Calculated properties

## iridium platinum phosphide (Ir₃Pt₂P₂) (space group #141)
r2SCAN+rVV10 results
density ρ: 16.84 g/cm3
E_compound − E_competing phases: 3 meV/atom
E_coh per atom: 6.43 eV/atom
N(EF): 0.30 per eV per atom

## Ni₃CuCd₄Zn₄ intermetallic (space group #6)
r2SCAN+rVV10 results
density ρ: 9.17 g/cm3
E_coh per atom: 2.69 eV/atom
N(EF): 0.344 per eV per atom